According to HSE, the Nb_Mo defect in trigonal MoTa3W2 in P3m1, no. 156 (1 in 6) has a D(E) averaged from about 0.4 eV below to about 0.4 eV above EF of 0.664 states/eV per atom.

At the PBEsol+DMFT level, cubic Cr(1 1 1) in Pm-3n, no. 223 (6.8 Å film) shows a maximum dynamically screened moment of a d shell in the paramagnetic state of 1.180 Bohr magnetons, a highest instantaneous on-site magnetic moment of the d electrons of 2.465 Bohr magnetons and an effective mass enhancement of 1.753.

According to HSE, a two-dimensional crystal of monoclinic Br2O2Pb4S in C2/m, no. 12 (1 layer) has a CBM effective mass of 0.33 m_e.

According to r²SCAN+SOC, tetragonal LaO4V(0 0 1) in I41/a, no. 88 (14.8 Å film) has a calculated minimum vertical band gap of 3.440 eV.

According to GGA-PBEsol, Ba2SrCaSe3S in Pm has a hole effective mass (harmonic mean over directions) of 0.478 m_e, an arithmetic mean of the Voigt and Reuss shear moduli of 26.83 GPa, an E_VRH of 67.25 GPa, a frequency of the highest optical mode at Γ in the computed cell of 201.1 cm-1, an enthalpy of mixing ΔH_mix from the P2/m end members Ba2SrCaSe4 and Ba2SrCaS4 of 3.081 meV atom⁻¹ and a νH of 0.253.

According to GGA-PBEsol, tetragonal Cu4Ge in P4/nbm, no. 125 has a bulk modulus B of 132 GPa.

At the GGA-PBEsol level, VRu3Si2 in P4/mmm shows a bulk modulus B of 277 GPa.

At the vdW-DF3-opt1 level, triclinic B11PdSi4 in P1, no. 1 (far pair) shows a calculated E_LUMO − E_HOMO of 0.051 eV.

According to SG4, tetragonal RuSc2Zn2(1 0 1) in I4/mmm, no. 139 (12.6 Å film) (remark: doubtful: it includes the strain energy of another functional's geometry) has an E_surf of 2.0 J/m2.

At the r²SCAN+rVV10 level, hexagonal Cu2Ti in P6/mmm, no. 191 shows a D(E) averaged from about 0.4 eV below to about 0.4 eV above EF of 0.647 states/eV per atom.

According to HSE, the (11-20) surface of La2NiZnO6 in R-3 (8.2 Å film) has a calculated minimum vertical band gap of 1.774 eV.

According to r²SCAN, the Sr_Ca defect (4-fold site) in orthorhombic Ca5HSn3 in Fmmm, no. 69 (1 in 20) has a D(E) averaged from about 0.4 eV below to about 0.4 eV above EF of 0.449 states/eV per atom.